LaNbO4 [I41/amd]; OFR2; formation energy -3.2 eV/atom
MgCu2Ga [P4/mmm]; r2SCAN; volume 14 Å³/atom
WPtAl [P4/nmm]; EAM (force field) (remark: without LO-TO splitting); highest zone-center phonon frequency 279 cm-1
HfZrRh2As2 [R3m]; r2SCAN; formation energy -1.1 eV/atom